{"compound": "second transition state in the aqueous cleavage of the Si-Si bond of SiH(OH)-SiH2 in the ring SiH(OH)(SiH2)4 (a cluster model of amorphous silicon) by water", "system": "3 further explicit waters, in pure water, direct path with no adduct; at this point: 2 H transfers", "method": "B3LYP-D4/C-PCM", "Si-Si bond distance (bond to the leaving group) [Å]": 4.057, "imaginary-mode frequency ν_i (magnitude) [cm-1]": 824}
{"compound": "bare Ru(0001)", "system": "band of the C-H stretch of CH3 bonded to three Ru (one mode per cell) at the reacting site before the step Me* + H* → CH4 (earlier: CH4 dissociates at a bond to H), 1.0 nm² cell", "method": "GGA-PBEsol", "mean bond length ⟨r⟩ of the stretching bonds [Å]": 1.119}
{"compound": "1-dimethylamino-2-methyl-2-propanol adsorbed on α-cristobalite SiO2(101) with 4.9 single silanols per nm²", "system": "adsorbed without dissociation, 0.61/nm²", "method": "HSE06-D3//r2SCAN+rVV10", "remark": "the same calculation in r2SCAN+rVV10 missed its lab check", "adsorption energy E_ads (negative = exothermic) [eV]": -1.33}
{"compound": "unsupported ultrathin film of rutile-phase SnO₂ (P42/mnm) consisting of 2 cation planes parallel to (100)", "system": "no adsorbates", "method": "r2SCAN+rVV10", "remark": "not checked against measurements", "out-of-plane distance between metal-ion layers 1 and 2, numbered from each free surface and averaged over the two [Å]": 2.408}
{"compound": "third transition state in the aqueous cleavage of the Si-Ge bond of SiH2(GeH3)-GeH3 (a cluster model of SiGe) by water", "system": "3 further explicit waters, in pure water, associative path; at this point: 2 H transfers", "method": "B3LYP-D4/C-PCM", "internuclear distance of the scissile Si–Ge bond to the leaving group [Å]": 4.095, "imaginary-mode frequency ν_i (magnitude) [cm-1]": 1264}
{"compound": "initially bare Si0.5Ge0.5(100), with buckled dimers (p(2×2)), after adsorbing 9.8 Br per nm²", "system": "reaction Br(g) → Br(surface), 1.23 nm² surface cell", "method": "HSE06//r2SCAN+rVV10", "remark": "r2SCAN+rVV10 missed its lab check on metals; a rebuilt layer, which a real surface needn't reach; one random arrangement of the alloy", "mean reaction energy between zero coverage and this coverage [eV]": -2.63}
{"compound": "BHF(a) → BH(a) + F(a) on the W(110) facet", "method": "RPBE//rev-vdW-DF2", "E_TS − E_IS, with the adsorbed reactant as initial state [eV]": 1.19}
{"compound": "uncovered (110) face of molybdenum", "system": "surface Mo atom (bonded to H and 10 Mo; level with the adsorbate-free surface's top heavy atom; one of 2 alike) beside reacted BuSH (split into C4H9S (on Mo) and H (on Mo)), θ = 0.89 nm⁻²", "method": "PBEsol ΔSCF on r2SCAN+rVV10 geometries", "remark": "its lab check passed, but had no case like this; other products may be lower", "Mo 3d5/2 binding energy (referenced to the Fermi level, calibrated to one measured line) [eV]": 227.72, "Mo 3d5/2 binding energy shift relative to the substrate peak [eV]": -0.17}
{"compound": "amorphous HfO₂ on single-layer WS₂", "system": "O atom (bonded to 3 Hf at 2.00 to 2.11 Å; 3.8 Å from the defect's centre; 4.4 Å into the amorphous HfO2 from the interface) at an O dangling bond (backed by three Hf) (charge -1; 2.0 Å into the amorphous HfO2 from the interface) in a stack", "method": "r2SCAN ΔSCF on HSE06+D3(BJ) geometries", "remark": "atoms' shifts narrowly missed their lab check; one small model of the interface", "change in the same atom's O 1s binding energy on introducing the defect [eV]": -0.31}
{"compound": "AlClI₂(ads) → AlI₂(ads) + Cl(ads) on Al-terminated γ-TiAl(110)", "method": "r2SCAN+rVV10//rev-vdW-DF2", "remark": "this method puts whole depositions too far uphill; the slab's lower magnetic state isn't used", "ΔE_rxn (species adsorbed separately) [eV]": 0.12}
{"compound": "SiH₃Cl adspecies on the Si termination of Mo₃Si(110)", "method": "rev-vdW-DF2", "minimum bond length from adsorbed-species silicon to surface molybdenum [Å]": 2.61, "shortest bond from adsorbate Si to surface Si [Å]": 2.71, "minimum bond length from adsorbed-species hydrogen to surface molybdenum [Å]": 1.82, "longest Si-H bond length in the adsorbate [Å]": 1.70, "intramolecular Si–Cl bond length of the adsorbed species [Å]": 2.13}
{"compound": "the gas-phase reaction Al(iPr-amd)Cl2 → AlHCl2 + CH3CH(CH3)NC(CH3)NC(CH3)CH3", "system": "iPr-amd: N,N'-diisopropylacetamidinate", "method": "ωB97M-V//PBE0-D3(BJ) in PySCF", "remark": "not checked against measurements", "enthalpy change for the reaction at 298 K [kJ/mol]": 313.5}
{"compound": "periclase (magnesia)", "system": "Ge-for-Mg substitution (Ge_Mg), charge 0, atom: Ge with 6 O at 2.23 to 2.24 Å, part of the defect", "method": "r2SCAN ΔSCF", "remark": "such values missed their lab check", "Ge 2p core-level shift with respect to Ge_Mg in the +2 charge state [eV]": -2.56, "initial-state contribution to the Ge 2p core-level shift relative to substitutional Ge on the Mg site in charge state +2 [eV]": -2.39, "final-state contribution to the Ge 2p core-level shift relative to Ge on the Mg site in charge state +2 [eV]": -0.17}
{"compound": "a 5-atom Mo cluster on Ta(110)", "system": "lowest form found, unreacted with the surface", "method": "RPBE", "remark": "the same calculation in r2SCAN+rVV10 missed its lab check", "per-atom dissociation energy of the supported cluster into isolated adatoms [eV]": 0.44, "E_detach (one atom to an isolated adatom) [eV]": 0.43, "E_f/atom, referenced to the bulk metal [eV]": 0.52, "cohesive energy per atom of the adsorbed cluster, including its bonding to the surface, vs. free atoms (positive = bound) [eV]": 5.13, "E_frag (3 + 2 atoms, fragments adsorbed) [eV]": 0.78}
{"compound": "interstitial H atom in the vicinity of the a-HfO₂/a-SiO₂ interface", "system": "4.0 Å from interface 2 in a-HfO₂, bonded to 1 O for q = +1 and to 3 Hf for q = -1", "method": "HSE", "remark": "one site in one model; a metastable level; the H stays a proton, with its electrons on the stack's own atoms; not converged with the cell's size; this method missed its lab check; includes rebonding", "vertical CTL (0 → +1) referenced to the VBM of a-HfO₂ [eV]": 3.43, "E(q = +1, geometry of q = 0) − E(q = +1, relaxed geometry) [eV]": 1.58, "ΔQ = (Σ m_i ΔR_i²)^½ between charge states +1 and 0 [amu^½ Å]": 7.4}
{"compound": "gaseous ZnHF⁻", "system": "doublet, anion of: fluorohydridozinc", "method": "ωB97X-D3(BJ)", "harmonic wavenumber of normal mode 1 of 3 in order of increasing frequency [cm-1]": 407, "harmonic wavenumber of normal mode 2 of 3 in order of increasing frequency [cm-1]": 476, "harmonic wavenumber of normal mode 3 of 3 in order of increasing frequency [cm-1]": 1477}
{"compound": "interstitial H in amorphous InGaZnO4 (cooled at 3 K/ps)", "system": "168-atom sample no. 8, Fermi level at the conduction band minimum, against ½H2", "method": "HISS", "remark": "a learned potential made the glass; the activation energy is too high, to judge by measurements", "formation plus migration energy for long-range diffusion, from the lowest-energy site, charge state +1 [eV]": 0.66}
{"compound": "Nb(110) with a terrace Cl density of 4.9 per nm²", "system": "etch step *NbCl3 + *Cl → NbCl4(g) (the Nb is an adatom, and takes Cl from the terrace), 1.23 nm² surface cell", "method": "r2SCAN+rVV10", "ΔE_ZPE for the activation barrier [eV]": -0.02}
{"compound": "P21/c monoclinic Hf₀.₅Zr₀.₅O₂ with 6.25% La and 6.25% Al cation-site substitution and 3.12% compensating O-site vacancies", "system": "σ = 0, single SQS configuration, Hf₁₄Zr₁₄La₂Al₂O₆₂", "method": "LDA", "remark": "not checked against measurements; the polar phase is strongly distorted", "energy above the polar orthorhombic phase (Pca2_1) [meV per formula unit]": -17.5}
{"compound": "δ-Ni₅Ga₃", "system": "top surface (111), transport along [11̄0], monocrystalline, completely diffuse boundary scattering, cell chosen with a < b", "method": "r2SCAN + a Boltzmann size-effect model", "remark": "not checked against measurements; its bulk resistivity comes from a calculation that missed its lab check", "resistivity at 295 K for a film thickness of 5 nm [uOhm cm]": 26.2, "resistivity at 295 K for a film thickness of 10 nm [uOhm cm]": 20.3, "resistivity at 295 K for a film thickness of 20 nm [uOhm cm]": 17.2}
{"compound": "HfZrO4", "space_group": "Cmmm", "system": "Al on Zr's site", "method": "DD-RSH-CAM", "shortest Al–O separation, defect charge +3 [Å]": 1.72, "off-centre displacement of the Al atom at charge +3 [Å]": 0.63, "shortest Al–O separation, defect charge +2 [Å]": 1.80, "off-centre displacement of the Al atom at charge +2 [Å]": 0.33, "shortest Al–O separation, defect charge 0 [Å]": 1.88, "off-centre displacement of the Al atom at charge 0 [Å]": 0.16}
{"compound": "non-crystalline In–Ga–Zn oxide with [In]:[Ga]:[Zn] = 2:1:1", "system": "O atom (of a hydroxyl; neighbours In at 2.20 Å (which has 5 O), In at 2.27 Å (6 O), In at 2.42 Å (6 O); H at 0.970 Å; 0.97 Å from the defect) at interstitial H (charge +1; as a hydroxyl; nearest metals In at 2.6 Å, In at 2.7 Å, In at 2.7 Å, Zn at 2.8 Å and Ga at 3.2 Å)", "method": "r²SCAN", "remark": "not checked against measurements; a learned potential made the glass; without the cell's charged background, about 0.2 eV higher per unit of positive charge; with the core hole its sign may differ", "ΔE_B(O 1s, initial state) with respect to the pristine-film O average [eV]": 1.48, "initial-state O 1s core-level shift (CLS) from the same atom's binding energy in the pristine structure [eV]": 1.83}
{"compound": "monoclinic HfO2", "space_group": "P21/c", "system": "Ti on Hf's site, net spin 1 μB at charge -1 and 2 μB at charge -2", "method": "r²SCAN", "remark": "from an extrapolated curve; such barriers missed their lab check, and real ones can be far lower", "ΔE_b for e⁻ capture (Marcus), initial charge state -1 [eV]": 0.10}
{"compound": "PtAl", "space_group": "P2₁3", "system": "isolated 1.71 nm thick (100) slab, 14 atomic planes, top and bottom Al/Pt-terminated and truncated 0.92 Å above the next Al/Pt plane", "method": "r²SCAN", "remark": "not checked against measurements", "E − E_bulk per atom at 0 K [eV per atom]": 0.164, "surface excess energy based on nominal area at 0 K [J/m²]": 1.54}